| Crystal | Space group | Theory | Density [g/cm³] | Energy above competing phases [meV/atom] | Cohesive energy [eV/atom] |
|---|---|---|---|---|---|
| TlHg5Cl11 | C2/m | PBE | 4.78 | 9 | 1.80 |